At the DFT-r2SCAN level, Na2ZnSiS4 (I-4) shows a misfit strain for the best symmetry-preserving match to InP(001) of 6.0 %, an area of the smallest interface cell matching the InP(001) substrate to within 2% of 157 Å², an ε_misfit for the best simple lattice match to InP(001) without symmetry breaking of 6.0 % and an in-plane strain for the best simple epitaxial match to (001)-oriented InP of 6.0 %.
At the DFT-r2SCAN level, Co1 Fe1 Mn1 Rh1 (F-43m) shows a misfit strain for the best symmetry-preserving match to InP(001) of 0.3 %, an area of the smallest interface cell matching the InP(001) substrate to within 2% of 17 Å², an ε_misfit for the best simple lattice match to InP(001) without symmetry breaking of 0.3 % and an in-plane strain for the best simple epitaxial match to (001)-oriented InP of 0.3 %.
According to DFT-r2SCAN, Fe5 Mn1 Rh2 (Pn-3m) has a misfit strain for the best symmetry-preserving match to InP(001) of 0.0 %, an area of the smallest interface cell matching the InP(001) substrate to within 2% of 35 Å², an ε_misfit for the best simple lattice match to InP(001) without symmetry breaking of 0.0 % and an in-plane strain for the best simple epitaxial match to (001)-oriented InP of 0.0 %.